DFT results

DFT-r2SCAN gives LiBO2 (Pna21) a calculated density of 2.87 g cm⁻³ and a decomposition energy ΔE$_{d}$ (compound minus competing phases) of -18 meV per atom. In the lab, LiBO2 (P21/c) shows a density of 2.18 g/cm³. DFT-r2SCAN predicts that Ni$_{2}$Si (dinickel silicide) (I4/mmm, no. 139) has a calculated density of 7.59 g cm⁻³, a decomposition energy ΔE$_{d}$ (compound minus competing phases) of 119 meV per atom, a cohesive energy of the solid of 5.07 eV/atom and a density of states at the Fermi level of 0.42 per eV per atom. When Ni2Si (orthorhombic, Pnma) is measured, the density is 7.4 g/cm³ (298 K). r²SCAN+U gives Fe$_{2}$O$_{3}$ (ferric oxide) (C2/c, no. 15) a calculated density of 4.97 g cm⁻³. As measured, Fe2O3 (R-3c) has a density of 5.3 g/cm³ (native mineral). DFT-r2SCAN predicts that rhombohedral bismuth ferrite has a calculated density of 8.34 g cm⁻³ and a cohesive energy of the solid of 4.57 eV/atom. Measurements on it find a density of 8.31 g/cm³ (polycrystal, pycnometer). DFT-PBE predicts that ScMgRuRh (F$\bar{4}$3m, no. 216) has a calculated density of 7.12 g cm⁻³, a decomposition energy ΔE$_{d}$ (compound minus competing phases) of 111 meV per atom, a cohesive energy of the solid of 4.98 eV/atom and a density of states at the Fermi level of 0.66 per eV per atom. DFT-r2SCAN predicts that NaLiO (Pnma, no. 62) has a calculated density of 2.61 g cm⁻³, a decomposition energy ΔE$_{d}$ (compound minus competing phases) of 39 meV per atom and a cohesive energy of the solid of 3.46 eV/atom. r²SCAN+rVV10 gives CsAgO (Cmcm) a calculated density of 4.92 g cm⁻³, a decomposition energy ΔE$_{d}$ (compound minus competing phases) of 49 meV per atom and a cohesive energy of the solid of 3.10 eV/atom. Experimentally, CsAgO (KAgO type, I-4) has a density of 5.26 g/cm³ (X-ray density). DFT-r2SCAN predicts that Ni3ZnB (Pm-3m) has a calculated density of 7.81 g cm⁻³, a decomposition energy ΔE$_{d}$ (compound minus competing phases) of 142 meV per atom, a cohesive energy of the solid of 4.46 eV/atom and a density of states at the Fermi level of 0.80 per eV per atom. DFT-r2SCAN gives TiNiSi (F-43m) a calculated density of 5.26 g cm⁻³, a decomposition energy ΔE$_{d}$ (compound minus competing phases) of 47 meV per atom and a cohesive energy of the solid of 5.49 eV/atom. r²SCAN+D4 predicts that PCl$_{9}$ (C2, no. 5) has a calculated density of 1.88 g cm⁻³ and a decomposition energy ΔE$_{d}$ (compound minus competing phases) of 12 meV per atom. DFT-r2SCAN predicts that Rb4AuF5 (R-3m) has a calculated density of 4.53 g cm⁻³, a decomposition energy ΔE$_{d}$ (compound minus competing phases) of 46 meV per atom and a cohesive energy of the solid of 3.53 eV/atom. DFT-PBE predicts that Zr$_{3}$Co (Cmcm, no. 63) has a calculated density of 6.96 g cm⁻³, a decomposition energy ΔE$_{d}$ (compound minus competing phases) of -19 meV per atom, a cohesive energy of the solid of 6.12 eV/atom and a density of states at the Fermi level of 1.28 per eV per atom. Measurements on Zr3Co (Cmcm) find a density of 7.07 g/cm³ (PuBr3 (BRe3) type).